Simulation summary

HSE06 on r2SCAN+rVV10 geometries gives a free-standing wurtzite (P6_3mc) AlN(10-10) slab with 4 cation layers (adsorbate-free) (remark: not checked against measurements; the k-mesh can miss a band edge) an E_vac − E_VBM averaged over both surfaces of 6.33 eV, an average electron affinity (EA) of the top and bottom surfaces of 2.45 eV and a calculated band-gap energy (counting any surface states) of 3.88 eV. one-shot HSE06 on r2SCAN+rVV10 orbitals and geometries predicts that a self-standing TiO2(210) film of 3 cationic layers derived from the bulk brookite structure (indices defined for lattice constants 9.2, 5.4, 5.1 Å, nothing adsorbed) (remark: this method missed its lab check; the k-mesh can miss a band edge) has an IP (bulk VBM, average of both sides) of 8.21 eV. one-shot HSE06 on r2SCAN+rVV10 orbitals and geometries predicts that a freestanding HfO2 membrane with (101) faces and 8 cation layers, derived from the polar oIII polymorph (Pca2_1) (P along c, 2 F⁻ adsorbed on the P+ surface and 2 F substituting for O on the P− surface per 36 Å²) (remark: not checked against measurements; it may have no barrier to the lower form; only metastable; the k-mesh can miss a band edge) has an IP of the P+ surface of 7.81 eV, an IP (P⁻ surface) of 7.34 eV, a χ (P⁺ surface) of 3.05 eV, an electron affinity E_vac − E_C on the side with negative bound polarization charge of 2.58 eV and a calculated band-gap energy (counting any surface states) of 4.76 eV. one-shot HSE06 on r2SCAN+rVV10 orbitals and geometries predicts that a free-standing rutile (P42/mnm) GeO2(101) slab with 7 cation layers (adsorbate-free) (remark: not checked against measurements; the k-mesh can miss a band edge) has an E_vac − E_VBM averaged over both surfaces of 8.64 eV, an average electron affinity (EA) of the top and bottom surfaces of 5.17 eV and a calculated band-gap energy (counting any surface states) of 3.48 eV. HSE06 on r2SCAN+rVV10 geometries predicts that a free-standing (100) film of 6 cation layers cut from antipolar orthorhombic (Pbca) ZrO2 (indexed on a 10.1 × 5.3 × 5.1 Å cell, with 1 × (O replaced by 2 Cl) on each face per 27 Å² cell) (remark: this method missed its lab check; the k-mesh can miss a band edge) has an IP (bulk VBM, average of both sides) of 9.80 eV. HSE06 on r2SCAN+rVV10 geometries gives a freestanding Hf0.5Zr0.5O2 membrane with (100) faces and 4 cation layers, derived from the polar oIII polymorph (Pca2_1) (spontaneous polarization along c, Hf/Zr/Hf/Zr plane sequence, bare slab) (remark: this method missed its lab check; it may have no barrier to the lower form; only metastable; the k-mesh can miss a band edge) a bulk-based ionization potential (IP) of the positive polar face of 8.53 eV and a depth of the bulk valence band maximum below the vacuum level of the negative polar face of 8.57 eV. one-shot HSE06 on r2SCAN+rVV10 orbitals and geometries predicts that an isolated slab of 4 cation layers cleaved from bulk α-Al2O3 (corundum, R-3c) along the (0001) plane (indices defined for lattice constants 4.8, 4.8, 13.0 Å, nothing adsorbed) (remark: not checked against measurements; the k-mesh can miss a band edge) has an E_vac − E_VBM averaged over both surfaces of 7.50 eV, an average electron affinity (EA) of the top and bottom surfaces of 1.27 eV and a calculated band-gap energy (counting any surface states) of 6.23 eV. HSE06 on r2SCAN+rVV10 geometries gives a free-standing fluorite (Fm-3m) CeO2(100) slab with 6 cation layers (29 Å² surface cell, 3 H2O added to each of the top and bottom faces) (remark: not checked against measurements; some molecules are loosely bound and turn easily; sensitive to the arrangement of H; the k-mesh can miss a band edge) an E_vac − E_VBM at the surface with the higher E_vac of 7.79 eV, an ionisation potential referenced to the lower of the two faces' vacuum levels of 7.50 eV, a depth of the conduction band minimum below the higher of the two surface vacuum levels of 4.23 eV, an electron affinity (E_vac − E_C), lower-E_vac surface of 3.95 eV and a calculated band-gap energy (counting any surface states) of 3.55 eV.